Simulation summary

When the (0001) surface of Mg2Ga (P63/mmc) (14.4 Å film) is calculated with r²SCAN, the electron work function is 3.86 eV.